DFT results

Task: estimate the DFT (r2SCAN) result for Ti4MnInGaAl (Pmmm, orthorhombic).
Answer: shear modulus 46 GPa and Young's modulus 121 GPa

Q: What does r2SCAN+rVV10 give for metacinnabar (HgS)?
A: The shear modulus is 13 GPa and the Young's modulus is 37 GPa.

Q: What does DFT (r2SCAN) give for ZrNb2C2 (Immm, orthorhombic)?
A: The shear modulus is 135 GPa and the Young's modulus is 332 GPa.

Q: What does DFT-PBEsol give for Ca3Be2Si3 (Cmcm, orthorhombic)?
A: The shear modulus is 46.5 GPa and the Young's modulus is 111 GPa.